First-principles data

Ag3Zn3In (#176) by r2SCAN -> unit-cell parameter a 7.583 Å, c lattice constant 4.677 Å
NbCo2 (Fd-3m), Fe substituting for Nb, 1 in 8 by PBEsol -> density of states N(E) averaged over approximately E_F ± 0.4 eV 1.476 states/eV per atom, spin polarization near E_F -13.85 %, maximum local spin moment 2.307 Bohr magnetons
Hf4TaC5 (#166), neutral missing C atom (site 1 of 3), supercell of 30 atoms by r2SCAN -> density of states N(E) averaged over approximately E_F ± 0.4 eV 0.211 states/eV per atom
Bi2Sb2S3Te3 (#6) by rVV10 (remark: without LO-TO splitting) -> highest Γ-point phonon frequency 240 1/cm
(0 1 0) BaPtAuBiSb surface (#11), 4.8 Å thick film by PBEsol -> surface energy γ 0.59 J m-2
α-UB2C by r2SCAN -> enthalpy of formation -0.45 eV/atom
(0 1 0) ZrTiN2 surface (#12), 4.7 Å thick film by optB88-vdW -> density of states N(E) averaged over approximately E_F ± 0.2 eV 0.613 states/eV per atom
CuAl2-type Ta2Ni (I4/mcm), Fe substituting for Ni, 1 in 8 by PBEsol -> density of states N(E) averaged over approximately E_F ± 0.4 eV 0.918 states/eV per atom
Ca3Mg4 (P63/m), (0001) surface, 8.2 Å film by r2SCAN -> computed band gap 0.00 eV
Ba2In5Al3 (#115) by PET-OMAD-S (machine-learned potential) -> bulk modulus B_0 43 GPa
(0 1 0) BaCF surface (#12), 10.8 Å thick film by HSE06 -> electron affinity 0.75 eV
AuAg3In2 (P3m1), Mg substituting for Ag (site 4 of 6), 1 in 24 by PBEsol -> ΔE_sub -0.48 eV
Cs2NaTlF6 (Fm-3m), O substituting for F, 16.7% O by PBEsol+D3(BJ) -> computed largest eigenvalue gap in the neighborhood of the Fermi level 3.083 eV, computed occupied-unoccupied gap 0.000 eV
InGaAs2 (#123) by r2SCAN -> transverse sound velocity v_t of the polycrystalline aggregate 2.360 km/s, Debye temperature from elastic wave velocities 283.8 K
(1 1 0) PbZrF6 surface (#67), 15.6 Å thick film by sX-LDA -> computed band gap 6.62 eV
Mg2NiPdO6 (#146) by PBEsol (remark: doubtful: two programs disagree under PBEsol) -> electron band mass 4.42 m0
Ag7Al (#225), Sn substituting for Al, substitution level 1/4 by r2SCAN -> ΔE_sub 0.23 eV
(11-20) Be2Hf surface (#191), 11.3 Å thick film by r2SCAN -> surface energy γ 2.74 J m-2
PbCdSeTe (P1), neutral Pb-on-Se antisite (next to 1 Cd and 2 Pb), 36-atom cell, from the pure elements by MACE-MPA-0 (machine-learned potential) (remark: doubtful: it includes the strain energy of another functional's geometry) -> formation enthalpy 1.51 eV
CsMnBr3 (P63/mmc), neutral Mn vacancy, 30-atom cell by N12 (remark: not the ground state) -> computed largest eigenvalue gap in the neighborhood of the Fermi level 0.568 eV, computed occupied-unoccupied gap 0.062 eV
TiCu5Au4 (C2/m) by SG4 -> density of states N(E) averaged over approximately E_F ± 0.4 eV 0.400 states/eV per atom
rock-salt SrSe (Fm-3m) by PBEsol -> unit-cell parameter a 6.204 Å, theoretical density 4.633 g/cc, mean distance to the closest neighbouring atom 3.102 Å, average nearest-neighbor distance around Sr (CN = 6) 3.102 Å [expt.: a = 6.246 Å (rock salt), density 4.54 g/cm³]
In7AlP6As2 (#160), neutral antisite Al on the In sublattice (site 7 of 7), supercell of 48 atoms by vdW-DF3-opt2 -> computed largest eigenvalue gap in the neighborhood of the Fermi level 0.272 eV, computed occupied-unoccupied gap 0.272 eV
SrLa2SnO6 (#14) by HSE06 -> V/N 15.7 A^3/atom